Simulation summary

r²SCAN+SOC gives trigonal CoPd2PtSi5 (space group P3m1, No. 156) (uniaxial strain ∥ [0001]: -3%) a DOS within ~0.2 eV of EF of 0.393 states/eV per atom, an E_strained − E_unstrained of 4.817 meV atom⁻¹ and a σ (uniaxial, tension positive) of -3.054 GPa.
DFT-PBEsol predicts that CoPd2 (space group Pnma) has a lattice parameter along the a axis of 5.337 angstrom, a cell parameter along the b axis of 3.758 angstrom, a cell parameter along the c axis of 8.000 angstrom, a crystallographic density Dx of 11.25 g/cm³ and a mean nearest-neighbour (NN) spacing of 2.568 angstrom.
HSE03 predicts that Ba6MgAg (space group I4/mmm) has a B0 of 11 GPa.
SCAN predicts that tetragonal CaCuGa2Pd (space group I-4m2, No. 119) has a DOS within ~0.2 eV of EF of 0.411 states/eV per atom.